{"compound": "vacuum-separated HfO2 (100) slab containing 6 cation planes and constructed from the tetragonal structure (space group P42/nmc)", "system": "Miller indices referred to a 3.6 × 3.6 × 5.2 Å cell, clean surface", "method": "r2SCAN+rVV10", "remark": "not checked against measurements", "bulk energy of the parent phase with respect to monoclinic P21/c bulk [meV per cation]": 127.8}
{"compound": "a free-standing (110) film of 8 cation layers cut from cubic (Fm-3m) ZrO2", "system": "bare", "method": "r2SCAN on r2SCAN+rVV10 geometries", "remark": "not checked against measurements", "bulk energy of the parent phase with respect to monoclinic P21/c bulk [meV per cation]": 167.6}